DFT results

| Compound | Symmetry | Functional | ΔH_f [eV/atom] |
|---|---|---|---|
| Zr4TiC2Se | P-6m2 | vdW-DF3-opt2 | -0.85 |